Simulation summary

[r2SCAN+rVV10] monoclinic (P21/c) Hf0.5Zr0.5O2 with La on 12.5% of the cation sites and compensating vacancies on 3.12% of the O sites, clamped to the polar phase's (111) plane at +2% biaxial strain, in its own lowest orientation, one quasi-random Hf14Zr14La4O62 cell: CN_eff(O) = 3.2, average bond length of O = 2.138 Å
[r2SCAN+rVV10] antipolar o-HfO2 (Pbca) with 6.25% of cation sites occupied by Sc and 6.25% by Nb, stress-free, one quasi-random Hf28Sc2Nb2O64 cell: CN_eff(O) = 3.4, average bond length of O = 2.125 Å
[r2SCAN+rVV10] Hf0.5Zr0.5O2 in the tetragonal P42/nmc structure with Ba replacing 3.12% of the cations, charge-balanced by vacancies on 1.56% of the O sites, clamped to the polar phase's (111) plane at -3% biaxial strain, in its own lowest orientation, one quasi-random Zr16Hf15BaO63 cell (remark: the tetragonal cell is distorted, and is tetragonal only on average): CN_eff(O) = 3.2, average bond length of O = 2.128 Å
[r2SCAN+rVV10] wurtzite Al0.75Sc0.25N doped with O (6.25% of anion sites), charge-compensated by cation vacancies (2.08% of cation sites), (0001) film at -1% biaxial strain, one quasi-random Al35Sc12N45O3 cell: CN_eff(O) = 2.8, average bond length of O = 1.869 Å
[r2SCAN+rVV10] Si-alloyed polar Pca2₁ Hf0.5Zr0.5O2 with Si on 6.25% of cation sites, clamped to the polar phase's (001) plane at -1% biaxial strain, in its own lowest orientation, one quasi-random Hf15Zr15Si2O64 cell: CN_eff(O) = 3.1, average bond length of O = 2.081 Å
[r2SCAN+rVV10] titanium-doped Hf0.5Zr0.5O2, orthorhombic, space group Pbcn (No. 60), 12.5% cation-site doping, stress-free, one quasi-random Hf14Zr14Ti4O64 cell: CN_eff(O) = 2.8, average bond length of O = 2.066 Å
[r2SCAN+rVV10] HfO2 (polar orthorhombic, Pca2_1) co-doped with Al on 6.25% and Sc on 6.25% of cation sites, with charge-compensating vacancies on 3.12% of the O sublattice, stress-free, one quasi-random Hf28Al2Sc2O62 cell: CN_eff(O) = 3.3, average bond length of O = 2.105 Å
[r2SCAN+rVV10] wurtzite AlN with Ca on 4.17% of the cation sites and O on 4.17% of the anion sites, stress-free, one quasi-random Al46Ca2N46O2 cell: CN_eff(O) = 3.4, average bond length of O = 1.897 Å
[r2SCAN+rVV10] antipolar orthorhombic (Pbca) Hf0.5Zr0.5O2 doped with 6.25 cat.% Y, charge-compensated by oxygen vacancies on 1.56% of the O sites, clamped to the polar phase's (111) plane at -3% biaxial strain, in its own lowest orientation, one quasi-random Hf15Zr15Y2O63 cell: CN_eff(O) = 3.4, average bond length of O = 2.120 Å
[r2SCAN+rVV10] polar orthorhombic (Pca21) Hf0.5Zr0.5O2 with Nb on 12.5% of the cation sites and compensating vacancies on 3.12% of the cation sites, stress-free, one quasi-random Zr14Hf13Nb4O64 cell: CN_eff(O) = 3.2, average bond length of O = 2.114 Å
[r2SCAN+rVV10] (Y, V)-codoped t-ZrO2 (P42/nmc) with dopants on 9.38% and 9.38% of cation sites, respectively, stress-free, one quasi-random Zr26Y3V3O64 cell: CN_eff(O) = 2.9, average bond length of O = 2.072 Å
[r2SCAN+rVV10] zinc blende GaN with Mg on 2.08% of the cation sites and O on 2.08% of the anion sites, stress-free, one quasi-random Ga47MgN47O cell: CN_eff(O) = 4.0, average bond length of O = 2.000 Å
[r2SCAN+rVV10] ZrO2 (polar orthorhombic, Pca2_1) co-doped with Y on 3.12% and Ga on 3.12% of cation sites, with charge-compensating vacancies on 1.56% of the O sublattice, stress-free, one quasi-random Zr30YGaO63 cell: CN_eff(O) = 3.3, average bond length of O = 2.138 Å
[r2SCAN+rVV10] monoclinic ZrO2, space group P21/c, with Sc on 6.25% and Nb on 6.25% of cation sites, stress-free, one quasi-random Zr28Sc2Nb2O64 cell: CN_eff(O) = 3.4, average bond length of O = 2.134 Å
[r2SCAN+rVV10] (Ca, Mo)-codoped t-HfO2 (P42/nmc) with dopants on 6.25% and 6.25% of cation sites, respectively, stress-free, one quasi-random Hf28Ca2Mo2O64 cell (remark: the tetragonal cell is distorted, and is tetragonal only on average): CN_eff(O) = 3.1, average bond length of O = 2.103 Å
[r2SCAN+rVV10] Sn-alloyed polar Pca2₁ Hf0.5Zr0.5O2 with Sn on 6.25% of cation sites, (001) film at +2% biaxial strain, one quasi-random Hf15Zr15Sn2O64 cell: CN_eff(O) = 3.3, average bond length of O = 2.144 Å
[r2SCAN+rVV10] ZrO2 (polar orthorhombic, Pca2_1) co-doped with La on 6.25% and Si on 3.12% of cation sites, with charge-compensating vacancies on 1.56% of the O sublattice, stress-free, one quasi-random Zr29La2SiO63 cell: CN_eff(O) = 3.1, average bond length of O = 2.113 Å
[r2SCAN+rVV10] tetragonal (P42/nmc) Hf0.5Zr0.5O2 with Ge on 6.25% of the cation sites, clamped to the polar phase's (111) plane at +2% biaxial strain, in its own lowest orientation, one quasi-random Hf15Zr15Ge2O64 cell (remark: the tetragonal cell is distorted, and is tetragonal only on average): CN_eff(O) = 3.0, average bond length of O = 2.095 Å
[r2SCAN+rVV10] Hf0.5Zr0.5O2 in the tetragonal P42/nmc structure with Mn replacing 9.38% of the cations, charge-balanced by vacancies on 4.69% of the O sites, stress-free, one quasi-random Zr15Hf14Mn3O61 cell (remark: the tetragonal cell is distorted, and is tetragonal only on average; an electronic state is unsure): CN_eff(O) = 3.5, average bond length of O = 2.148 Å
[r2SCAN+rVV10] Hf0.5Zr0.5O2 in the tetragonal P42/nmc structure with Dy replacing 12.5% of the cations, charge-balanced by vacancies on 3.12% of the O sites, stress-free, one quasi-random Hf14Zr14Dy4O62 cell (remark: the tetragonal cell is distorted, and is tetragonal only on average; nearer to cubic than to tetragonal): CN_eff(O) = 3.5, average bond length of O = 2.167 Å
[r2SCAN+rVV10] zinc-blende AlN co-doped with 4.17% Mg on the cation sublattice and 4.17% O on the anion sublattice, stress-free, one quasi-random Al46Mg2N46O2 cell: CN_eff(O) = 3.8, average bond length of O = 1.925 Å
[r2SCAN+rVV10] tetragonal (P42/nmc) Hf0.5Zr0.5O2 with Ti on 6.25% of the cation sites, clamped to the polar phase's (001) plane at -2% biaxial strain, in its own lowest orientation, one quasi-random Hf15Zr15Ti2O64 cell: CN_eff(O) = 3.3, average bond length of O = 2.117 Å
[r2SCAN+rVV10] Hf0.5Zr0.5O2 in the tetragonal P42/nmc structure with Al replacing 12.5% of the cations, charge-balanced by vacancies on 3.12% of the O sites, clamped to the polar phase's (001) plane at +2% biaxial strain, in its own lowest orientation, one quasi-random Hf14Zr14Al4O62 cell (remark: the tetragonal cell is distorted, and is tetragonal only on average): CN_eff(O) = 2.9, average bond length of O = 2.083 Å
[r2SCAN+rVV10] Pbcn-phase Hf0.5Zr0.5O2:W (W on 12.5% of cation sites) with compensating cation vacancies on 6.25% of cation sites, stress-free, one quasi-random Zr14Hf12W4O64 cell: CN_eff(O) = 2.7, average bond length of O = 2.063 Å
[r2SCAN+rVV10] monoclinic ZrO2, space group P21/c, with Sc on 3.12% and Nb on 3.12% of cation sites, stress-free, one quasi-random Zr30ScNbO64 cell: CN_eff(O) = 3.4, average bond length of O = 2.138 Å
[r2SCAN+rVV10] monoclinic (P21/c) Hf0.5Zr0.5O2 with Sc on 6.25% of the cation sites and compensating vacancies on 1.56% of the O sites, clamped to the polar phase's (001) plane at -3% biaxial strain, in its own lowest orientation, one quasi-random Hf15Zr15Sc2O63 cell: CN_eff(O) = 3.4, average bond length of O = 2.103 Å
[r2SCAN+rVV10] Hf0.5Zr0.5O2 in the tetragonal P42/nmc structure with Er replacing 6.25% of the cations, charge-balanced by vacancies on 1.56% of the O sites, clamped to the polar phase's (001) plane at +2% biaxial strain, in its own lowest orientation, one quasi-random Hf15Zr15Er2O63 cell (remark: the tetragonal cell is distorted, and is tetragonal only on average): CN_eff(O) = 3.3, average bond length of O = 2.130 Å
[r2SCAN+rVV10] Hf0.5Zr0.5O2 in the tetragonal P42/nmc phase with 6.25% silicon substitution on the cation sublattice, stress-free, one quasi-random Hf15Zr15Si2O64 cell (remark: the tetragonal cell is distorted, and is tetragonal only on average): CN_eff(O) = 3.0, average bond length of O = 2.072 Å
[r2SCAN+rVV10] (Y, Ta)-codoped t-HfO2 (P42/nmc) with dopants on 6.25% and 6.25% of cation sites, respectively, stress-free, one quasi-random Hf28Y2Ta2O64 cell (remark: the tetragonal cell is distorted, and is tetragonal only on average): CN_eff(O) = 3.2, average bond length of O = 2.129 Å
[r2SCAN+rVV10] ZrO2 (polar orthorhombic, Pca2_1) co-doped with Al on 6.25% and Sc on 6.25% of cation sites, with charge-compensating vacancies on 3.12% of the O sublattice, stress-free, one quasi-random Zr28Al2Sc2O62 cell (remark: a more distorted form of the stress-free polar phase is lower): CN_eff(O) = 3.2, average bond length of O = 2.114 Å
[r2SCAN+rVV10] polar Pca2₁ phase of Hf0.5Zr0.5O2 with 3.12 cat.% Sr and compensating vacancies on 1.56% of O sites, (001) film at +1% biaxial strain, one quasi-random Zr16Hf15SrO63 cell: CN_eff(O) = 3.3, average bond length of O = 2.144 Å
[r2SCAN+rVV10] antipolar orthorhombic (Pbca) Hf0.5Zr0.5O2 doped with 3.12 cat.% Ca, charge-compensated by oxygen vacancies on 1.56% of the O sites, clamped to the polar phase's (111) plane at -2% biaxial strain, in its own lowest orientation, one quasi-random Zr16Hf15CaO63 cell: CN_eff(O) = 3.4, average bond length of O = 2.126 Å